{"formula": "Mg₄NiO₅", "sg": "C2/m, #12", "case": "(100) surface plane, film thickness 17.1 Å", "xc": "PBEsol", "largest on-site spin moment [μB]": 1.548}